First-principles data

Calculations on an O atom (bonded to 2 Ga and 1 Zn; 3.29 Å from the defect) at an O vacancy holding one H (charge -1; as H on metal; the missing O was bonded to 2 In, 1 Ga and 1 Zn; nearest metals Ga at 1.9 Å, Zn at 2.1 Å, In at 2.2 Å, In at 2.4 Å and In at 3.6 Å) in amorphous oxide with a metal composition of In:Ga:Zn = 3:2:1 with DFT (r2SCAN) (remark: not checked against measurements; a learned potential made the glass; it may ionize in a larger cell; metals trap two of the electrons, and in HSE06 such forms are almost never as stable as charge +1; without the cell's charged background, about 0.2 eV higher per unit of positive charge; with the core hole its sign may differ) yield an initial-state ΔBE(O 1s) vs. the O mean in the defect-free film of -0.10 eV and an O 1s binding energy shift without final-state effects, relative to the same atom in the absence of the defect of -0.07 eV.
Calculations on an O atom (bonded to 4 In; 3.01 Å from the defect) at an O vacancy holding two H (charge 0; as two H on metals; the missing O was bonded to 3 In; nearest metals In at 2.2 Å, In at 2.3 Å, In at 2.4 Å, In at 3.2 Å and In at 3.2 Å) in amorphous-phase In2O3 with DFT (r2SCAN) (remark: not checked against measurements; a learned potential made the glass; with the core hole its sign may differ) yield an initial-state ΔBE(O 1s) vs. the O mean in the defect-free film of 0.43 eV and an O 1s binding energy shift without final-state effects, relative to the same atom in the absence of the defect of 0.28 eV.
Calculations on the model's only O atom bonded to two Zn and one Al in the amorphous Al2O3 in a stack of a-Al2O3-coated a-InGaZn4O7 with PBEsol on HSE06 geometries (remark: atoms' shifts narrowly missed their lab check; one small model of the interface) yield an initial-state O 1s core-level shift relative to the mean line inside amorphous Al2O3 of -0.43 eV.
With DFT (r2SCAN), we obtain for an O atom (bonded to 2 In and 1 Ga; 4.00 Å from the defect) at interstitial H (charge -1; as H on metal; nearest metals In at 1.8 Å, In at 2.0 Å, Ga at 2.7 Å, In at 3.5 Å and In at 3.6 Å) in amorphous indium-gallium oxide (2:1 In:Ga) (remark: not checked against measurements; a learned potential made the glass; usually not the lowest form at this charge; includes a lasting rearrangement of the glass; without the cell's charged background, about 0.2 eV higher per unit of positive charge; with the core hole its sign may differ) an initial-state ΔBE(O 1s) vs. the O mean in the defect-free film of -0.27 eV and an O 1s binding energy shift without final-state effects, relative to the same atom in the absence of the defect of -0.29 eV.